1. Ir2GaO6 (P321): PBEsol+DMFT at 600 K DMFT magnetic-ion character of the band-edge states (lesser of the two edge values, 0 if there is no gap or a broad band defines it) 0.00 %
2. Ni2Fe5 (I4/mmm): r²SCAN+DMFT at 600 K with a fixed double counting DMFT magnetic-ion character of the band-edge states (lesser of the two edge values, 0 if there is no gap or a broad band defines it) 0.00 %, DMFT lasting moment m averaged over the Fe sites 1.90 μB